crystal; symmetry; theory; D(E) averaged from about 0.4 eV below to about 0.4 eV above E_F [states/eV per atom]
CaNi5Al7; Imm2; r2SCAN meta-GGA; 0.450